Computed values

With r2SCAN, we obtain for TaTiSi2 (Pmc21) (2 + 2 superlattice) an average distance from Ta to its 7 nearest neighbors of 2.631 Å.